Simulation summary

- fluorinated anatase TiO2(101), with 5.2 terminal F and 5.2 bridging F per nm², etch step *TiF + *O + HF(g) + H2O(g) → *TiF-F + *O-H + H2O(g), where F is shared with Ti (HF splitting its H-F bond over TiF and O, with H2O as the proton's relay), at a site with one Ti that starts bonded to O at 1.86, O at 1.93, O at 1.93, O at 1.96, O at 2.00 and F at 1.98 Å, 1.16 nm² cell: HSE06-D3(BJ)//r2SCAN+rVV10 (remark: not checked against measurements; the product is barely a minimum) adsorbed product complex energy with respect to the isolated reactants -0.01 eV, desorption energy E_des of the volatile product 0.70 eV
- hydroxylated wurtzite ZnO(10-10), with 3.0 terminal OH, 3.0 bridging OH and 3.0 H2O per nm², etch step *Zn + *OH + HBr(g) → *Zn-Br + H2O(g) (HBr turning OH into H2O), A_cell = 1.34 nm²: rev-vdW-DF2//r2SCAN+rVV10 (remark: not checked against measurements) reaction energy ΔEr (free reactants → free products) -0.95 eV, adsorbed product complex energy with respect to the isolated reactants -1.40 eV, desorption energy E_des of the volatile product 0.44 eV
- RuO3(OH)* → RuO3* + OH* on Al/Ru-terminated RuAl(110): RPBE//rev-vdW-DF2 (remark: this method puts whole depositions too far uphill) ΔrE for separately adsorbed species -0.29 eV
- ZnF2(110) with one added ZnF2 unit, ligand transfer F* + HCl → Cl* + HF, which hands Cl to the added Zn atom (originally bonded to 5 F), 1.65 nm² cell: HSE06-D3(BJ)//r2SCAN+rVV10 (remark: not checked against measurements; the product has a lower form) reaction energy ΔE = E(separated products) − E(separated reactants) -0.25 eV, ΔE_des of the gaseous product 0.72 eV
- vitreous ZnSnO3, reaction Zn-O + HF → Zn-F + H-O of one molecule with one Zn-O bond, one scissile bond (2.07 Å, chosen for a low TS), attacked Zn center bound to 4 O, leaving-group O to 3 Zn and 1 Sn at 97°, 111° and 125° to the scissile bond: r2SCAN+rVV10 (remark: this method missed its lab check on reaction energies; a learned potential made the glass; other bonds change too; the search is unsure in glasses with a metal; the molecule falls apart with no barrier; includes a lasting rearrangement of the glass) ΔE_rxn (vs. free molecule + empty glass, negative = favourable) -0.70 eV
- the reaction H2* → 2 H* on Si-terminated tetragonal WSi2(112) precovered with 9.6 H per nm², 1.24 nm² cell: rev-vdW-DF2 (remark: not checked against measurements; the layer rearranges into a higher form than its reference, and a lower one may exist) ΔrE for separately adsorbed species 0.10 eV
- clean monoclinic HfO2(-111) surface, ligand transfer O* + GeF4 → O-GeF3* + F*, which hands F to a top Hf atom (originally bonded to 6 O), 1.31 nm² slab cell: ωB97M-V//r2SCAN+rVV10 (remark: not checked against measurements; the ligand ends on another atom) reaction energy from the separated reactants to the product, at the best site found -3.23 eV
- elementary step SiH2OH* + * → SiH2* + OH* on Si-terminated Mo5Si3(110): r2SCAN+rVV10//rev-vdW-DF2 (remark: not checked against measurements) ΔrE for separately adsorbed species 0.41 eV